We ran r2SCAN on La4Sn2O in No. 139 and found that its average atomic basin volume of lanthanum from Bader analysis is 25.9 Å3, its average atomic basin volume of tin from Bader analysis is 46.5 Å3 and its average atomic basin volume of oxygen from Bader analysis is 13.8 Å3. When Zr6TiSb2 in No. 189 is calculated with r2SCAN, the average atomic basin volume of zirconium from Bader analysis is 19.2 Å3, the average atomic basin volume of titanium from Bader analysis is 22.1 Å3 and the average atomic basin volume of antimony from Bader analysis is 31.9 Å3. We ran r2SCAN on Y2Ru3Pd in No. 166 and found that its average atomic basin volume of yttrium from Bader analysis is 14.6 Å3, its average atomic basin volume of ruthenium from Bader analysis is 19.5 Å3 and its average atomic basin volume of palladium from Bader analysis is 19.6 Å3. We ran r2SCAN+rVV10 on C8H9BCuF6N4 in No. 125 and found that its average atomic basin volume of copper from Bader analysis is 8.8 Å3, its average atomic basin volume of boron from Bader analysis is 1.0 Å3, its average atomic basin volume of carbon from Bader analysis is 9.9 Å3, its average atomic basin volume of nitrogen from Bader analysis is 12.2 Å3, its average atomic basin volume of hydrogen from Bader analysis is 4.9 Å3 and its average atomic basin volume of fluorine from Bader analysis is 16.9 Å3. We ran r2SCAN on YRe4B4 in No. 137 and found that its average atomic basin volume of yttrium from Bader analysis is 13.3 Å3, its average atomic basin volume of rhenium from Bader analysis is 15.5 Å3 and its average atomic basin volume of boron from Bader analysis is 8.4 Å3. When CuNpCl6 in C2/m is calculated with r2SCAN+U+rVV10, the average atomic basin volume of copper from Bader analysis is 10.9 Å3, the average atomic basin volume of neptunium from Bader analysis is 18.4 Å3 and the average atomic basin volume of chlorine from Bader analysis is 29.3 Å3. When Ca4Pd3Ag in No. 123 is calculated with r2SCAN, the average atomic basin volume of calcium from Bader analysis is 13.9 Å3, the average atomic basin volume of palladium from Bader analysis is 31.0 Å3 and the average atomic basin volume of silver from Bader analysis is 30.2 Å3. When C10H4N2S6 in No. 2 is calculated with r2SCAN+rVV10, the average atomic basin volume of carbon from Bader analysis is 9.5 Å3, the average atomic basin volume of hydrogen from Bader analysis is 5.8 Å3, the average atomic basin volume of nitrogen from Bader analysis is 21.1 Å3 and the average atomic basin volume of sulfur from Bader analysis is 24.0 Å3. We ran r2SCAN on Pd12Zn3In in No. 123 and found that its average atomic basin volume of palladium from Bader analysis is 15.8 Å3, its average atomic basin volume of zinc from Bader analysis is 11.2 Å3 and its average atomic basin volume of indium from Bader analysis is 14.4 Å3. When C17H10F6N2NiOS2 in No. 2 is calculated with r2SCAN+rVV10, the average atomic basin volume of fluorine from Bader analysis is 14.6 Å3. We ran r2SCAN+U on Pb3Cu3(PO4)4 in No. 15 and found that its average atomic basin volume of lead from Bader analysis is 22.7 Å3, its average atomic basin volume of copper from Bader analysis is 9.9 Å3, its average atomic basin volume of phosphorus from Bader analysis is 2.8 Å3 and its average atomic basin volume of oxygen from Bader analysis is 14.8 Å3. When ScCu2Ga2 in No. 129 is calculated with r2SCAN, the average atomic basin volume of scandium from Bader analysis is 12.2 Å3, the average atomic basin volume of copper from Bader analysis is 16.0 Å3 and the average atomic basin volume of gallium from Bader analysis is 16.9 Å3. When K3OCl in No. 62 is calculated with r2SCAN+rVV10, the average atomic basin volume of potassium from Bader analysis is 22.7 Å3, the average atomic basin volume of oxygen from Bader analysis is 21.9 Å3 and the average atomic basin volume of chlorine from Bader analysis is 40.6 Å3. We ran r2SCAN on Ba2MgIn4Al3 in No. 115 and found that its average atomic basin volume of barium from Bader analysis is 28.7 Å3, its average atomic basin volume of magnesium from Bader analysis is 8.9 Å3, its average atomic basin volume of indium from Bader analysis is 35.2 Å3 and its average atomic basin volume of aluminum from Bader analysis is 21.6 Å3. We ran r2SCAN+rVV10 on Mg6Sb5 in No. 167 and found that its average atomic basin volume of magnesium from Bader analysis is 8.1 Å3 and its average atomic basin volume of antimony from Bader analysis is 52.2 Å3. We ran r2SCAN on YMg11 in No. 141 and found that its average atomic basin volume of yttrium from Bader analysis is 24.8 Å3 and its average atomic basin volume of magnesium from Bader analysis is 19.9 Å3. When LaRuIn5 in No. 123 is calculated with r2SCAN, the average atomic basin volume of lanthanum from Bader analysis is 23.1 Å3, the average atomic basin volume of ruthenium from Bader analysis is 22.1 Å3 and the average atomic basin volume of indium from Bader analysis is 24.9 Å3. When SrAu11Zn in No. 12 is calculated with r2SCAN, the average atomic basin volume of strontium from Bader analysis is 17.9 Å3, the average atomic basin volume of gold from Bader analysis is 19.8 Å3 and the average atomic basin volume of zinc from Bader analysis is 11.5 Å3. When SrTiIrO6 in No. 149 is calculated with r2SCAN, the average atomic basin volume of strontium from Bader analysis is 17.6 Å3, the average atomic basin volume of titanium from Bader analysis is 6.9 Å3, the average atomic basin volume of iridium from Bader analysis is 10.7 Å3 and the average atomic basin volume of oxygen from Bader analysis is 14.8 Å3. We ran r2SCAN on Sr2Cu(PO4)2 in No. 12 and found that its average atomic basin volume of strontium from Bader analysis is 17.1 Å3, its average atomic basin volume of copper from Bader analysis is 13.4 Å3, its average atomic basin volume of phosphorus from Bader analysis is 2.8 Å3 and its average atomic basin volume of oxygen from Bader analysis is 15.8 Å3. We ran r2SCAN on CaSn5 in No. 65 and found that its average atomic basin volume of calcium from Bader analysis is 15.0 Å3 and its average atomic basin volume of tin from Bader analysis is 30.4 Å3. We ran r2SCAN+rVV10 on C9H5ClFNO2S in P21/c and found that its average atomic basin volume of carbon from Bader analysis is 9.7 Å3, its average atomic basin volume of hydrogen from Bader analysis is 5.9 Å3, its average atomic basin volume of oxygen from Bader analysis is 18.2 Å3, its average atomic basin volume of nitrogen from Bader analysis is 15.7 Å3, its average atomic basin volume of sulfur from Bader analysis is 6.9 Å3 and its average atomic basin volume of chlorine from Bader analysis is 28.3 Å3. We ran r2SCAN+rVV10 on ordered In0.5Al0.5Se in No. 15 and found that its average atomic basin volume of indium from Bader analysis is 26.7 Å3, its average atomic basin volume of aluminum from Bader analysis is 6.1 Å3 and its average atomic basin volume of selenium from Bader analysis is 35.9 Å3. When GeO2 in No. 33 is calculated with r2SCAN, the average atomic basin volume of germanium from Bader analysis is 7.9 Å3 and the average atomic basin volume of oxygen from Bader analysis is 18.7 Å3. We ran r2SCAN on Sr3TeO4Br2 in No. 38 and found that its average atomic basin volume of strontium from Bader analysis is 18.3 Å3, its average atomic basin volume of tellurium from Bader analysis is 20.1 Å3, its average atomic basin volume of bromine from Bader analysis is 39.3 Å3 and its average atomic basin volume of oxygen from Bader analysis is 15.2 Å3. We ran r2SCAN on Li2AgTcF8 in Cmmm and found that its average atomic basin volume of lithium from Bader analysis is 3.2 Å3, its average atomic basin volume of silver from Bader analysis is 15.7 Å3, its average atomic basin volume of technetium from Bader analysis is 10.2 Å3 and its average atomic basin volume of fluorine from Bader analysis is 14.1 Å3. We ran r2SCAN+rVV10 on Ba3InSe4Br in I4/mcm and found that its average atomic basin volume of barium from Bader analysis is 27.1 Å3, its average atomic basin volume of indium from Bader analysis is 19.2 Å3, its average atomic basin volume of selenium from Bader analysis is 36.7 Å3 and its average atomic basin volume of bromine from Bader analysis is 33.9 Å3. We ran r2SCAN+rVV10 on Ba3Y3ScTe8 in No. 166 and found that its average atomic basin volume of barium from Bader analysis is 29.3 Å3, its average atomic basin volume of yttrium from Bader analysis is 17.0 Å3, its average atomic basin volume of scandium from Bader analysis is 12.8 Å3 and its average atomic basin volume of tellurium from Bader analysis is 48.1 Å3. We ran r2SCAN on Nb2MoGa2 in No. 127 and found that its average atomic basin volume of niobium from Bader analysis is 15.2 Å3, its average atomic basin volume of molybdenum from Bader analysis is 18.8 Å3 and its average atomic basin volume of gallium from Bader analysis is 15.8 Å3. When Ce6ZnSi2S14 in No. 143 is calculated with r2SCAN, the average atomic basin volume of cerium from Bader analysis is 19.9 Å3, the average atomic basin volume of zinc from Bader analysis is 11.4 Å3, the average atomic basin volume of silicon from Bader analysis is 5.4 Å3 and the average atomic basin volume of sulfur from Bader analysis is 27.3 Å3. We ran r2SCAN on Hf4InSn in Cmmm and found that its average atomic basin volume of hafnium from Bader analysis is 19.5 Å3, its average atomic basin volume of indium from Bader analysis is 24.8 Å3 and its average atomic basin volume of tin from Bader analysis is 28.0 Å3. When Sr2ZnAl2 in No. 71 is calculated with r2SCAN, the average atomic basin volume of strontium from Bader analysis is 22.3 Å3, the average atomic basin volume of zinc from Bader analysis is 31.7 Å3 and the average atomic basin volume of aluminum from Bader analysis is 29.4 Å3.